Simulation summary

Calculations on Ru2Pd2GeSi3 in Pm with DFT (PBEsol) yield a ⟨d⟩ from the Ru site to its 10 NNs of 2.646 Å.
With DFT (PBEsol), we obtain for Ru2Ni2GeSi3 in Pm, No. 6 a ⟨d⟩ from the Ru site to its 10 NNs of 2.608 Å.
With DFT (PBE), we obtain for Ir2PtRuSi4 in Pm a ⟨d⟩ from the Ru site to its 10 NNs of 2.667 Å.